First-principles data

Task: estimate the HSE06 on r2SCAN geometries result for an O atom (bonded to 3 Ga at 1.85 to 2.02 Å) in amorphous In-Ga oxide (In:Ga = 1:5) (defect-free, quenched sample 7) (remark: such values missed their lab check; a learned potential made the glass).
Answer: C_Q(¹⁷O) 5.56 MHz

Task: estimate the RPBE result for ZnO (No. 186) (wurtzite, uniaxial tension along [10-11], all other stress components relaxed) (remark: the same calculation in r2SCAN missed its lab check).
Answer: theoretical tensile strength, taken at the first true-stress peak 17.0 GPa